First-principles data

Formula, Symmetry, Case, Functional, Result
Sr4MnTi3O12, R-3m, "temperature: 300, grain: 50", hybrid DFT (HSE06), share of the heat-carrying phonons' scattering that is by four-phonon collisions at 300 K by the Boltzmann equation in HSE06 18.7 %; free path beyond which half of the heat is carried at 300 K by the Boltzmann equation in HSE06 2.7 nm; share of the lattice thermal conductivity in HSE06 at 300 K that is left in grains of 50 nm 90.6 %
Sn5Se7, C2/m, -, HSE06+D3, share of the heat-carrying phonons' scattering that is by four-phonon collisions at 300 K by the Boltzmann equation in HSE06 7.4 %; free path beyond which half of the heat is carried at 300 K by the Boltzmann equation in HSE06 5.9 nm; rise in the lattice thermal conductivity in HSE06 at 300 K with one isotope of each element 0.6 %
ZrMoN2, P63/mmc, temperature: 300, hybrid DFT (HSE06), share of the heat-carrying phonons' scattering that is by four-phonon collisions at 300 K by the Boltzmann equation in HSE06 3.8 %; free path beyond which half of the heat is carried at 300 K by the Boltzmann equation in HSE06 86.9 nm
Sr2MnSbO6, I4/m, temperature: 300, hybrid DFT (HSE06), share of the heat-carrying phonons' scattering that is by four-phonon collisions at 300 K by the Boltzmann equation in HSE06 12.8 %; free path beyond which half of the heat is carried at 300 K by the Boltzmann equation in HSE06 13.0 nm